ordered Hf0.5Zr0.5O2 (space group #7), H–vacancy complex (H_i–V_O), polar orthorhombic phase, alternating Hf and Zr (001) planes, -2 charge state, 3-fold coordinated O site, C1 symmetry by HSE06 at r²SCAN's lattice → minimum H-Zr bond distance at the defect site 1.993 Å